DFT results

crystal, space group, case, functional, remark, result
pyrite-type silicon diarsenide, No. 205, "Te_As defect, site fraction 1/16", rev-vdW-DF2, -, density of states within about 0.4 eV of the Fermi level 0.228 states/eV per atom
SnSi4C3Ge2, No. 8, "V_C (q = 0) defect (next to 4 Si), 30 atoms per supercell", DFT (PBEsol), -, density of states within about 0.4 eV of the Fermi level 0.192 states/eV per atom
YPdAl, P31m, "neutral Pd vacancy (next to 3 Al and 6 Y), 27-atom cell", LAK, -, density of states within about 0.4 eV of the Fermi level 0.625 states/eV per atom
TiZrHfN3, No. 156, "vanadium substitutional on hafnium, site fraction 1/4", DFT (LDA), -, density of states within about 0.4 eV of the Fermi level 0.381 states/eV per atom
InAl3C3, P-6m2, "N substituting for C (4-fold site), 16.7% N", DFT (PBE), -, density of states within about 0.4 eV of the Fermi level 0.233 states/eV per atom
Pt2Si3, P63/mmc, "neutral Si-on-Pt antisite, 30-atom cell", DFT (r2SCAN), -, density of states within about 0.4 eV of the Fermi level 0.261 states/eV per atom
antiperovskite Sc3InN, Pm-3m, "Pb substituting for In, 12.5% Pb", DFT (r2SCAN), -, density of states within about 0.4 eV of the Fermi level 0.470 states/eV per atom
In7Pt3, No. 229, -, DFT (LDA), -, density of states within about 0.4 eV of the Fermi level 0.269 states/eV per atom
vanadium metal, No. 229, "H_i (q = 0) defect, 32 atoms per supercell", LAK, -, density of states within about 0.4 eV of the Fermi level 1.442 states/eV per atom
HfWO4, No. 47, -, SCAN, -, density of states within about 0.4 eV of the Fermi level 0.482 states/eV per atom
Ti2W2C3Si, No. 164, "Nb_W defect (6-fold site), 25% Nb doping", WC, -, density of states within about 0.4 eV of the Fermi level 0.376 states/eV per atom
vanadium mononitride, No. 194, -, DFT (PBE), -, density of states within about 0.4 eV of the Fermi level 0.406 states/eV per atom
LaCsSi4, No. 20, -, DFT (LDA), -, density of states within about 0.4 eV of the Fermi level 0.337 states/eV per atom
PtTiSe4, No. 164, "Sb_Ti defect, site fraction 1/4", r2SCAN+rVV10, -, density of states within about 0.4 eV of the Fermi level 0.201 states/eV per atom
Hf2Pd, No. 225, "V_Pd (q = 0) defect, 24 atoms per supercell", DFT (r2SCAN), -, density of states within about 0.4 eV of the Fermi level 1.194 states/eV per atom
ZnCu2, No. 139, "N_i (q = 0) defect, 27 atoms per supercell", DFT (LDA), -, density of states within about 0.4 eV of the Fermi level 0.267 states/eV per atom
Ti2HfCN2, Imm2, "Zr substituting for Ti (site 2 of 2), 1 in 10", DFT (r2SCAN), -, density of states within about 0.4 eV of the Fermi level 0.331 states/eV per atom
TaZrSe2Te2, No. 10, -, DFT (PBE), -, density of states within about 0.4 eV of the Fermi level 0.482 states/eV per atom
MoTiS2Se2, No. 187, "V_Se (q = 0) defect, 24 atoms per supercell", DFT (r2SCAN), doubtful, density of states within about 0.4 eV of the Fermi level 0.372 states/eV per atom
MnLa2Sb4, No. 115, -, vdW-DF, -, density of states within about 0.4 eV of the Fermi level 0.422 states/eV per atom; largest spin moment on one atom 3.791 μB
WIrO4, I41md, "neutral Ir-on-W antisite, 24-atom cell", DFT (PBEsol), -, density of states within about 0.4 eV of the Fermi level 0.392 states/eV per atom
hcp hafnium metal, No. 194, "Zr_Hf defect, site fraction 1/36", SCAN, -, density of states within about 0.4 eV of the Fermi level 0.816 states/eV per atom
In5IrLa, No. 123, "Ir_In (q = 0) defect (11-fold site), 28 atoms per supercell", DFT (r2SCAN), -, density of states within about 0.4 eV of the Fermi level 0.402 states/eV per atom
GaAl2TiO6, No. 146, -, LDA (VWN), -, density of states within about 0.4 eV of the Fermi level 0.358 states/eV per atom; spin polarisation near the Fermi level 94.85 %; largest spin moment on one atom 0.755 μB